[LDA on r2SCAN+rVV10 geometries] freestanding (001)-oriented HfO2 thin film 6 cation layers thick, cut from the ferroelectric orthorhombic Pca2_1 phase, polar axis [001], 1×2 slab with 2 OH⁻ added to the positively poled face and 2 H⁺ to the negatively poled face, 2 Hf replaced by Sm and 1 O removed per 52 Å² cell, Sm in the outermost cation layer of the negatively poled face (remark: the same calculation in r2SCAN+rVV10 missed its lab check; the doped film is only metastable with the dopants in the middle; includes a rearrangement of a face with the dopants in the middle): segregation energy from the film center, negative if favorable = -0.479 eV per Sm